First-principles data

[DFT-r2SCAN] Hf3SnO8 (space group I-42m): ΔE_f = -3.3 eV atom⁻¹
[rev-vdW-DF2] Bi2Ga2Te5 (space group P-3m1): ΔE_f = -0.2 eV atom⁻¹
[DFT-r2SCAN] La2CuSi2 (space group C2/m): ΔE_f = -0.7 eV atom⁻¹
[r²SCAN+D4] AuGeTe (space group P-3m1): ΔE_f = 0.1 eV atom⁻¹
[DFT-HSE06] ZrV₄O₁₂ (space group C2): ΔE_f = -2.6 eV atom⁻¹
[DFT-r2SCAN] Pd₄Au (space group I4/m): ΔE_f = 0.0 eV atom⁻¹
[r²SCAN+rVV10] NiAlGe (space group F-43m): ΔE_f = -0.4 eV atom⁻¹
[DFT-r2SCAN] LaMoBO6 (space group P21/c): ΔE_f = -2.8 eV atom⁻¹
[DFT-r2SCAN] 8-MnP4 (space group C2/c): ΔE_f = -0.3 eV atom⁻¹
[DFT-r2SCAN] defect chalcopyrite HgGa2Se4 (space group I-4): ΔE_f = -0.6 eV atom⁻¹
[DFT-r2SCAN] Ta₅W₂ (space group R3̄m): ΔE_f = -0.1 eV atom⁻¹
[DFT-r2SCAN] Hf₅O₂N₅ (space group C2/m): ΔE_f = -2.3 eV atom⁻¹